Calculated properties

[SCAN] TiVC2 (No. 123) (remark: doubtful: it includes the strain energy of another functional's geometry): excess enthalpy over a mechanical mixture of Fm-3m TiC and Fm-3m VC = 14.72 meV/atom